Calculated properties

## Si(100) 2×1 with each dimer OH-capped on one atom and H-capped on the other, the OH-capped atoms all on the same side of the row, etch step (*Si)2(*SiH)Si(OH) + H2O(g) → (*Si)2Si(OH)2 + *SiH2 (H2O breaking the Si-Si dimer bond), surface unit cell of 1.18 nm²
r2SCAN+rVV10 results
Si-O separation at the saddle point (bond formed in the reaction): 1.87 Å
Si-H separation at the saddle point (bond formed in the reaction): 2.24 Å
interatomic O-H distance in the activated complex (bond cleaved by the reaction): 1.00 Å
Si-Si interatomic distance at the saddle point, a bond the reaction breaks: 3.22 Å
lower bound on the imaginary-mode wavenumber of the transition state: 175 cm⁻¹